r2SCAN with spin-orbit coupling, by independent particles and with the shift to HSE06's gap, at long wavelengths gives monoclinic Mo₂Ag₂O₇ (gap: HSE06, wavelength: 589, thickness: 500) a long-wave refractive index by independent particles with spin-orbit coupling of 2.35 and a long-wave birefringence by independent particles with spin-orbit coupling of 0.031.

r2SCAN with spin-orbit coupling, by independent particles and with the shift to r2SCAN+rVV10's gap, at long wavelengths predicts that AuBi₂GeSe₅ in P2/m (gap: own, wavelength: 589, thickness: 500) has a long-wave refractive index by independent particles with spin-orbit coupling of 5.20 and a long-wave birefringence by independent particles with spin-orbit coupling of 0.981.